{"formula": "MgHgI2", "case": "(11-20) film, about 8 Å thick (on the ordered crystal's own axes)", "xc": "LDA", "electron affinity [eV]": 3.2}